BEEF-vdW run on SrRh2P2 (space group I4/mmm), compare: structure finished: energy of formation ΔE_f at the BEEF-vdW level = -0.922 eV/atom, Bayesian error estimate for the energy of formation (BEEF-vdW) = 0.083 eV/atom, σ(ΔE) relative to the lower-energy polymorph reported in its trial = 20 meV per atom, fraction of the ensemble placing it below the lower-energy structure in its trial report = 2 %
BEEF-vdW run on SrPd2Ag3 (space group P6/mmm), compare: mixture finished: energy of formation ΔE_f at the BEEF-vdW level = -0.345 eV/atom, Bayesian error estimate for the energy of formation (BEEF-vdW) = 0.088 eV/atom, ensemble uncertainty of the reaction energy for formation from the competing phases = 27 meV per atom, ensemble fraction with E < E(competing-phase mixture) = 61 %
BEEF-vdW run on LaPdGa2 (space group Cmcm), compare: unasked finished: energy of formation ΔE_f at the BEEF-vdW level = -0.747 eV/atom, Bayesian error estimate for the energy of formation (BEEF-vdW) = 0.063 eV/atom
BEEF-vdW run on PdH (space group Fm-3m), compare: structure finished: energy of formation ΔE_f at the BEEF-vdW level = 0.051 eV/atom, Bayesian error estimate for the energy of formation (BEEF-vdW) = 0.055 eV/atom, σ(ΔE) relative to the lower-energy polymorph reported in its trial = 53 meV per atom, fraction of the ensemble placing it below the lower-energy structure in its trial report = 23 %
BEEF-vdW run on Hf2SnN MAX phase, compare: mixture finished: energy of formation ΔE_f at the BEEF-vdW level = -0.923 eV/atom, Bayesian error estimate for the energy of formation (BEEF-vdW) = 0.154 eV/atom, ensemble uncertainty of the reaction energy for formation from the competing phases = 22 meV per atom, ensemble fraction with E < E(competing-phase mixture) = 4 %
BEEF-vdW run on LiPt2Cu (space group R-3m), compare: mixture finished: energy of formation ΔE_f at the BEEF-vdW level = -0.363 eV/atom, Bayesian error estimate for the energy of formation (BEEF-vdW) = 0.081 eV/atom, ensemble uncertainty of the reaction energy for formation from the competing phases = 16 meV per atom, ensemble fraction with E < E(competing-phase mixture) = 1 %
BEEF-vdW run on Zr2CuSb3 (space group P-4m2), compare: mixture finished: energy of formation ΔE_f at the BEEF-vdW level = -0.429 eV/atom, Bayesian error estimate for the energy of formation (BEEF-vdW) = 0.170 eV/atom, ensemble uncertainty of the reaction energy for formation from the competing phases = 18 meV per atom, ensemble fraction with E < E(competing-phase mixture) = 1 %
BEEF-vdW run on GeAsTe (space group P-3m1), compare: mixture finished: energy of formation ΔE_f at the BEEF-vdW level = -0.037 eV/atom, Bayesian error estimate for the energy of formation (BEEF-vdW) = 0.037 eV/atom, ensemble uncertainty of the reaction energy for formation from the competing phases = 18 meV per atom, ensemble fraction with E < E(competing-phase mixture) = 6 %
BEEF-vdW run on Mo2TcB2 (space group P4/mbm), compare: mixture finished: energy of formation ΔE_f at the BEEF-vdW level = -0.380 eV/atom, Bayesian error estimate for the energy of formation (BEEF-vdW) = 0.105 eV/atom, ensemble uncertainty of the reaction energy for formation from the competing phases = 6 meV per atom, ensemble fraction with E < E(competing-phase mixture) = 0.0 %
BEEF-vdW run on GaAlH6 (space group R-3), compare: mixture finished: energy of formation ΔE_f at the BEEF-vdW level = 0.174 eV/atom, Bayesian error estimate for the energy of formation (BEEF-vdW) = 0.123 eV/atom, ensemble uncertainty of the reaction energy for formation from the competing phases = 37 meV per atom, ensemble fraction with E < E(competing-phase mixture) = 0.0 %
BEEF-vdW run on Ni2TiTe2 (space group R-3m), compare: unasked finished: energy of formation ΔE_f at the BEEF-vdW level = -0.444 eV/atom, Bayesian error estimate for the energy of formation (BEEF-vdW) = 0.084 eV/atom
BEEF-vdW run on Y4SiSb2Br (space group I4/mmm), compare: mixture finished: energy of formation ΔE_f at the BEEF-vdW level = -1.066 eV/atom, Bayesian error estimate for the energy of formation (BEEF-vdW) = 0.172 eV/atom, ensemble uncertainty of the reaction energy for formation from the competing phases = 21 meV per atom, ensemble fraction with E < E(competing-phase mixture) = 0.0 %
BEEF-vdW run on TiBeC (space group P63/mmc), compare: mixture finished: energy of formation ΔE_f at the BEEF-vdW level = -0.547 eV/atom, Bayesian error estimate for the energy of formation (BEEF-vdW) = 0.132 eV/atom, ensemble uncertainty of the reaction energy for formation from the competing phases = 53 meV per atom, ensemble fraction with E < E(competing-phase mixture) = 30 %
BEEF-vdW run on Ba2C6As (space group P-3m1), compare: mixture finished: energy of formation ΔE_f at the BEEF-vdW level = -0.353 eV/atom, Bayesian error estimate for the energy of formation (BEEF-vdW) = 0.072 eV/atom, ensemble uncertainty of the reaction energy for formation from the competing phases = 14 meV per atom, ensemble fraction with E < E(competing-phase mixture) = 43 %
BEEF-vdW run on MoCoB (space group Pnma), compare: mixture finished: energy of formation ΔE_f at the BEEF-vdW level = -0.410 eV/atom, Bayesian error estimate for the energy of formation (BEEF-vdW) = 0.092 eV/atom, ensemble uncertainty of the reaction energy for formation from the competing phases = 22 meV per atom, ensemble fraction with E < E(competing-phase mixture) = 71 %
BEEF-vdW run on Zr4RuOsSi4 (space group Cm), compare: unasked finished: energy of formation ΔE_f at the BEEF-vdW level = -0.872 eV/atom, Bayesian error estimate for the energy of formation (BEEF-vdW) = 0.138 eV/atom
BEEF-vdW run on NaAl5Ge (space group P4/nmm), compare: mixture finished: energy of formation ΔE_f at the BEEF-vdW level = -0.048 eV/atom, Bayesian error estimate for the energy of formation (BEEF-vdW) = 0.041 eV/atom, ensemble uncertainty of the reaction energy for formation from the competing phases = 8 meV per atom, ensemble fraction with E < E(competing-phase mixture) = 0.0 %